{"compound": "F_O defect in amorphous In2O3", "system": "O site originally coordinated by three In atoms at 2.07, 2.08 and 2.14 Å", "method": "HSE06", "remark": "a learned potential made the glass; not checked against measurements; one site in one model", "O-vacancy filling reaction energy vs. ½F2 (q_empty = 0, q_filled = +1, EF at CBM, favorable below zero) [eV]": -5.08, "O-vacancy filling reaction energy vs. ½F2 (q_empty = +2, q_filled = +1, EF at CBM, favorable below zero) [eV]": -4.00}
{"compound": "amorphous InGaZnO4 of low density (5.24 g/cm³)", "system": "Zn atom (bonded to 5 O; 3.99 Å from the defect) at an O vacancy (charge 0; the missing O was bonded to 2 In, 1 Ga and 1 Zn; nearest metals Ga at 1.6 Å, Zn at 1.7 Å, In at 2.5 Å, In at 3.2 Å and Ga at 3.8 Å)", "method": "r2SCAN", "remark": "such values missed their lab check; a learned potential made the glass", "C_Q(⁶⁷Zn) [MHz]": 7.8, "asymmetry parameter η of the electric field gradient tensor": 0.85}
{"compound": "SnO2 (P42/mnm) with Ce on 4.17% of the Sn sites (1.1×10²¹ cm⁻³)", "system": "periodic array of neutral dopants, at the undoped r2SCAN lattice, no spin-orbit coupling", "method": "r2SCAN", "remark": "the same calculation in HSE06 missed its lab check", "calculated Eg(doped) − Eg(undoped), taken between host-like band edges [eV]": 0.262}
{"compound": "α-phase Al2O3(0001) surface after hydroxylation, with an areal density of bridging OH of 15.3 nm⁻²", "system": "reaction O-H* + O-BCl2* → (O)2BCl* + HCl (later ligand exchange; following O-H* + BCl3 → O-BCl2* + HCl; the grafted B is bonded to one O of the surface), cell cross-section 1.37 nm² parallel to the surface", "method": "transition-state theory on ωB97M-V//r2SCAN+rVV10", "remark": "r2SCAN+rVV10 missed its lab check on barriers", "base-10 logarithm of the barrier-crossing rate constant in s⁻¹ at 100 °C": 5.9, "base-10 logarithm of the barrier-crossing rate constant in s⁻¹ at 200 °C": 7.3, "base-10 logarithm of the barrier-crossing rate constant in s⁻¹ at 300 °C": 8.2, "base-10 logarithm of the barrier-crossing rate constant in s⁻¹ at 400 °C": 8.8}
{"compound": "hydrogenated amorphous silicon carbonitride (a-SiCN:H, 39 at.% H, Si36N22C28H54 cell)", "system": "reaction Si-C + H2S → Si-SH + H-C of one molecule with one Si-C bond, attack at the Si of one SiN2C2 unit, 1.84 Å bond taken as typical, leaving C attached to 2 H and 2 Si at 106°, 113° and 114° to this bond", "method": "rev-vdW-DF2 on r2SCAN+rVV10 geometries", "remark": "not checked against measurements; the glass is a bond-switching model", "pre-reactive complex energy relative to the separated reactants (free molecule and empty glass) [eV]": 0.73}
{"compound": "adsorbate-free Rh(111)", "system": "surface Rh atom (bonded to H and 9 Rh, and to B of the adsorbate; 0.1 Å above the adsorbate-free surface's top heavy atom; one of 3 alike) beside intact adsorbed BH3, adsorbed at an areal density of 1.01/nm²", "method": "r2SCAN on r2SCAN+rVV10 geometries", "ground-state q_Bader(Rh) [e]": -0.03, "QTAIM charge of Rh in the presence of the core hole, including the hole's charge [e]": -0.14}
{"compound": "coherent interface of W(001) with TiN(001)", "system": "1:1 coincidence cell, rotation angle 0°, TiN strained by 5.9% and 5.9%", "method": "PBEsol", "remark": "the same calculation in r2SCAN missed its lab check; an idealized interface; the partner is strained, as a thick film wouldn't be; a lower structure may exist", "interfacial work of adhesion [J/m2]": 5.67}
{"compound": "molybdenum phosphide", "space_group": "P-6m2", "system": "freestanding 0.56 nm thick membrane with (10-10) surface orientation, made, 4 atomic layers thick, inequivalent surfaces, P termination on top, current in the [0001] direction at 300 K", "method": "RPBE on rescaled r2SCAN geometries", "remark": "not checked against measurements", "G_ball/W (ΔEF = -0.2 eV) [G₀/nm]": 6.98, "G_ball/W (ΔEF = -0.1 eV) [G₀/nm]": 5.78, "G_ball/W (ΔEF = +0.1 eV) [G₀/nm]": 4.39, "G_ball/W (ΔEF = +0.2 eV) [G₀/nm]": 4.78}
{"compound": "aqueous conversion of [Sn(C3H4N2)(H2O)3]²⁺ (distorted seesaw, singlet, ligand bound by 1 ring N, protonated at ring N) to [Sn(C3H4N2)(H2O)2]²⁺ (trigonal pyramidal, singlet, ligand bound by 1 ring N, protonated at ring N)", "system": "balanced by liquid water; ligand, in any protonation state: pyrazole", "method": "r2SCAN-D4/SMD//B3LYP-D4 with no outer waters", "remark": "not checked against measurements", "ΔG° at 25 °C [kJ/mol]": 15.3}
{"compound": "isolated neutral Mo–Rh atom pair", "system": "spin-polarized (unrestricted), lowest state found", "method": "scalar-relativistic r2SCAN", "net number of unpaired electrons at 1.5 Å": 3, "net number of unpaired electrons at 1.6 Å": 3, "net number of unpaired electrons at 1.8 Å": 3}
{"compound": "*CH3N(C)CH2 → *CH3N(C)CH + *H over Co(0001)", "method": "harmonic transition-state theory on rev-vdW-DF2", "remark": "this method missed its lab check on barriers", "log10(k1/s⁻¹), forward step, T = 200 °C": 9.6, "log10(k1/s⁻¹), forward step, T = 300 °C": 10.3, "log10(k1/s⁻¹), forward step, T = 400 °C": 10.8, "300 °C reverse rate constant per site at unit coverages, log10(k/s⁻¹)": 8.8}
{"compound": "silicon", "system": "nearest-neighbor Sb_Si–C_i pair, charge +2, spin 1/2, about Cs symmetry, nucleus: Si with 1 C at 1.85 Å and 3 Si at 2.34 to 2.43 Å, 1.85 Å from the atom with the most spin", "method": "r2SCAN on HSE06 geometries", "remark": "the isotropic part lacks core polarization", "isotropic hyperfine constant a(²⁹Si) [MHz]": 24.8, "²⁹Si anisotropic hyperfine parameter b (with A∥ = a + 2b) [MHz]": -1.14}
{"compound": "rutile-phase TiO2 containing 2 In in place of Ti and 2 F in place of O per 8 formula units", "system": "lowest arrangement found, stress-free, space group Amm2, the ideal rutile cell's axes a ≤ b", "method": "r2SCAN+rVV10", "remark": "not checked against measurements; undoped rutile TiO2 comes out much too soft; includes local shifts around the defects", "average Ti polar off-centering along a [angstrom]": 0.042, "mean polar off-centring of titanium along the b axis [angstrom]": 0.042, "avg. Ti polar shift ∥ c [angstrom]": 0.000, "ionic polarisation (point-charge model, formal valences) [μC/cm2]": 6.1}
{"compound": "gas-phase dissociation AsEt2 → AsEt + C2H5", "method": "r2SCAN-D4//ωB97X-D3(BJ)", "remark": "not checked against measurements", "ΔE_diss(0 K) [eV]": 2.26}
{"compound": "gas-phase reaction HfH4 + H2S → HfH3(SH) + H2", "method": "PBE0-D3(BJ)", "remark": "not checked against measurements", "ΔH_rxn at 298 K [kJ/mol]": -142.9, "entropy of reaction at 298 K and 1 bar [J/(mol K)]": -1}
{"compound": "methylated amorphous SiO2 (a model of SiOCH), with 2.8 Si-CH3 and 1.4 OH per nm², carrying the product of O-H* + RuCp2 → O-Ru(C5H5)* + CpH", "system": "reaction Ru(C5H5)* + H2 → RuH* + CpH, cell footprint 1.45 nm²", "method": "optB88-vdW//r2SCAN+rVV10", "remark": "not checked against measurements; a lower path may exist; a spin crossing wasn't calculated; its electronic state is in doubt; one patch of a glass that a learned potential made; the slab may have a lower form", "energy barrier with respect to the adsorbed state [eV]": 1.35, "transition-state level, with the zero of energy at the separated reactants [eV]": 1.00}
{"compound": "amorphous indium zinc oxide with an atomic In:Zn ratio of 5:1", "system": "O atom (neighbours In at 2.06 Å (which has 5 O), In at 2.16 Å (5 O), In at 2.32 Å (6 O); 2.36 Å from the defect) at an O vacancy (charge +2; the missing O was bonded to 4 In; nearest metals In at 2.1 Å, In at 2.2 Å, In at 2.4 Å, In at 2.8 Å and In at 3.6 Å)", "method": "LAK on r2SCAN geometries", "remark": "such values missed their lab check; a learned potential made the glass; the sign means little, as η is near 1", "¹⁷O quadrupolar coupling constant C_Q [MHz]": 4.80, "asymmetry parameter η of the electric field gradient tensor": 0.93}
{"compound": "the aqueous cleavage of the Si-N bond of SiF2-NH in the ring SiF2NH(SiH2NH)2 (a cluster model of silicon nitride) by OH⁻", "system": "3 further explicit waters, etchant at 1 mol/L, associative path", "method": "PBE0-D3(BJ)/SMD//B3LYP-D4", "remark": "this method missed its lab check; ωB97M-V's Si-N barriers are far below those from measured etch rates", "Gibbs free energy barrier at 25 °C (largest rise from the reactants or any preceding minimum) [kJ/mol]": 59.0, "log10 of the reaction rate per bond in 1/s from the Eyring equation at 25 °C with 1 M etchant": 2.5}
{"compound": "wurtzite Al0.75Sc0.25N doped with Mg on 6.25% of cation sites and charge-compensated by vacancies on 2.08% of the N sites", "system": "fully relaxed, single Al33Sc12Mg3N47 SQS, single domain", "method": "r2SCAN+rVV10", "clamped-ion piezoelectric coefficient e33 [C/m2]": -0.41, "piezoelectric tensor component e33, internal-displacement contribution [C/m2]": 2.84, "clamped-ion elastic stiffness C33 [GPa]": 367}
{"compound": "reaction Ir(MeCp)(cod)(g) + 5 HCHO(g) → Ir(s) + 19/6 cyclo[C(CH2)CHCHCHCH](g) + 5 H2O(g)", "system": "cod: 1,5-cyclooctadiene", "method": "RPBE//rev-vdW-DF2", "remark": "this method missed its lab check, putting depositions too far uphill", "reaction energy from total electronic energies [eV]": -1.99, "ΔrG at 200 °C, pi = 1 bar for every gas [eV]": -3.67, "ΔrG at 300 °C, pi = 1 bar for every gas [eV]": -4.03, "ΔrG at 400 °C, pi = 1 bar for every gas [eV]": -4.39}
{"compound": "ZnTe", "space_group": "F-43m", "system": "interstitial Cr", "method": "r2SCAN+rVV10 with HSE06 band edges", "remark": "a lower state may be missing; a charge may not be stable", "highest stable charge state [e]": 2}
{"compound": "polar orthorhombic (Pca21) HfO2 with Sr on 3.12% of the cation sites and compensating vacancies on 1.56% of the O sites", "system": "(111) film at +3% biaxial strain, one quasi-random Hf31SrO63 cell, single domain, axis 1 the long one and 3 along the polarization as counted from fluorite", "method": "r2SCAN+rVV10", "clamped-ion elastic stiffness C33 [GPa]": 420}
{"compound": "surface reaction CH3CC_ads → CH2CC_ads + H_ads on NiAl(110), Al/Ni termination", "method": "RPBE//rev-vdW-DF2", "remark": "not checked against measurements", "reaction energy with each species adsorbed separately [eV]": 0.67}
{"compound": "AlH2(iPr-amd) adsorbed on Cu(111)", "system": "iPr-amd: N,N'-diisopropylacetamidinate", "method": "rev-vdW-DF2", "remark": "this method missed its lab check on binding energies; some starts fell apart, so it may be short-lived", "harmonic free energy of adsorption at 10 Pa and 200 °C [eV]": -0.39, "harmonic free energy of adsorption at 10 Pa and 300 °C [eV]": -0.10, "harmonic free energy of adsorption at 10 Pa and 400 °C [eV]": 0.17}